Simulation summary

Gd2(SO4)3 in R-3c
functional: HSE06
computed min. direct gap: 7.63 eV

Bi4Te2O9Br2 in P4mm
functional: HSE06
computed min. direct gap: 3.42 eV
computed SOC-corrected band gap: 2.72 eV
computed min. direct gap (incl. SOC): 3.22 eV

Zn2MnPuO6 in C2/c
functional: r2SCAN+U
computed min. direct gap: 1.23 eV
computed SOC-corrected band gap: 1.15 eV

ordered Li2Zr0.5Ti0.5O3 in C2
functional: HSE06
computed min. direct gap: 5.12 eV
computed SOC-corrected band gap: 5.05 eV